| Formula | Space group | System | Functional | Remark | Surface energy [J/m²] |
|---|---|---|---|---|---|
| Li4Pd3Ga | R-3m | (31-42) surface | r2SCAN meta-GGA | - | 1.0 |
| monoclinic N3 O2 Zr8 | No. 12 | (100) surface | r2SCAN meta-GGA | - | 1.5 |
| orthorhombic K1 O5 Ta1 Ti1 | No. 62 | (001) surface | r2SCAN meta-GGA | - | 0.3 |
| rhombohedral Li2 O11 Ta4 | No. 167 | (10-11) surface | r2SCAN meta-GGA | - | 1.2 |
| K3YV2O8 | P-3m1 | (0001) surface | r2SCAN meta-GGA | - | 0.4 |
| orthorhombic Au1 Si1 | No. 63 | (310) surface | r2SCAN meta-GGA | - | 0.7 |
| Ag24S8BrF7 | R3 | (01-12) surface | r2SCAN meta-GGA | perhaps lowered by a distortion | 0.3 |
| triclinic O1 Zn1 Zr6 | No. 2 | (1-11) surface | r2SCAN meta-GGA | - | 1.7 |